Ge5 Si8 Sn1 (Cm), neutral Ge vacancy (next to 1 Ge, 1 Si and 2 Sn), 42-site supercell, all Δμ = 0 relative to the elemental phases | r²SCAN+rVV10 (remark: doubtful: it includes the strain energy of another functional's geometry) | defect formation energy: 1.90 eV
FrNa2P (Pmmn), neutral P vacancy, 32-atom cell, from the pure elements | r²SCAN+D4 | defect formation energy: 2.85 eV